Computed values

V3W (P4/mmm); r²SCAN+SOC; N(E) within ~0.4 eV of E_F 1.303 states/eV per atom